Computed values

At the r²SCAN-D4//ωB97X-D3(BJ) level, the gas-phase dissociative ionization e⁻ + ZrCpH3 → ZrH3⁺ + Cp + 2 e⁻ (remark: not checked against measurements) shows a thermodynamic threshold (T = 0 K) of 12.02 eV.
At the CCSD(T)//PBE0-D3(BJ) level, the gas-phase reaction CdMe2 + H2O → CdMe(OH) + CH4 (remark: not checked against measurements; the barrier from the reactants' complex may be much higher) shows a Δ‡H (one step, 298 K, from separated reactants) of 93.0 kJ mol⁻¹.
At the PBEsol ΔSCF on r²SCAN+rVV10 geometries level, a C atom (in a molecule with no bond to the surface; bonded to H and 2 N; C-N 1.32 to 1.34 Å) of intact adsorbed 1,2,4-triazole on amorphous SiO2 bearing 4.1 silicon-bound CH3 groups per square nanometer (coverage 0.69 per nm²) (remark: not checked against measurements; one small patch, and a learned potential made the glass) shows a core-level C 1s binding-energy shift (relative to C bonded to H and 2 N in gaseous triazole, 1.32 and 1.34 Å from its heavy neighbours) of -1.81 eV.
At the ωB97M-V/SMD//B3LYP-D4 with no outer waters level, the aqueous conversion of [Mn(C2H4O7P2)(H2O)4]²⁻ (octahedral, sextet, ligand bound by 2 phosphoryl O, protonated at alcohol O) to [Mn(C2H4O7P2)(H2O)3]²⁻ (trigonal bipyramidal, sextet, ligand bound by 2 phosphoryl O, protonated at alcohol O) (balanced by liquid water; ligand, in any protonation state: 1-hydroxyethane-1,1-diphosphonate) (remark: not checked against measurements) shows a change in standard Gibbs free energy at 25 °C of 9.7 kJ mol⁻¹.
According to optB88-vdW//rev-vdW-DF2, the reaction CH2C* → CH2* + C* on Al/Rh-terminated RhAl(110) (remark: not checked against measurements) has a ΔE_rxn (species adsorbed separately) of 1.50 eV.
At the DFT-r2SCAN level, a Ga atom (bonded to 4 O at 1.82 to 1.88 Å) (the higher in coupling of 2 such) in low-density amorphous InGaZnO4 (5.24 g/cm³) (defect-free, quenched sample 3) (remark: such values missed their lab check; a learned potential made the glass) shows a ⁷¹Ga quadrupolar coupling constant C_Q of 15.6 MHz and an EFG asymmetry parameter η of 0.57.
According to scalar-relativistic Hartree-Fock, an isolated pair of neutral B and Ta atoms (lowest electronic state found, head-on collision, by centre-of-mass energy) (remark: not checked against measurements; lacks spin-orbit coupling, which matters here) has a classical turning point at 1 eV of 1.636 angstrom, a classical turning point at 3 eV of 1.509 angstrom, a classical turning point at 10 eV of 1.296 angstrom, a classical turning point at 30 eV of 1.068 angstrom, a classical turning point at 100 eV of 0.823 angstrom and a classical turning point at 300 eV of 0.613 angstrom.
At the r²SCAN with semicore states level, an O atom (bonded to 3 In at 2.07 to 2.12 Å) in amorphous mixed oxide of indium, gallium and zinc in the atomic proportions 5:1:3 (defect-free, quenched sample 4) (remark: such values missed their lab check; a learned potential made the glass) shows a ¹⁷O quadrupolar coupling constant C_Q of 3.73 MHz.